DFT-HSE06 run on 3C-SiC [F4̄3m, No. 216], vacancy on the silicon sublattice next to a nitrogen-for-carbon substitution (V_Si–N_C), minimum-energy configuration at every charge state (remark: the spin is unsure; a charge isn't stable at this strain; not checked against measurements) finished: transition level above the valence band top at +2% biaxial strain in the (001) plane in the most favourable orientation (+1/0) = -0.057 eV